| Compound | Space group | Method | Theoretical blueshift of the optical absorption onset from the electronic band gap [eV] | Δn(589 nm) | 589 nm refractive index |
|---|---|---|---|---|---|
| InSe2 | C2/m, #12 | an independent-particle absorption spectrum (r²SCAN, shifted to HSE06's gap) | 0.82 | 0.418 | 3.62 |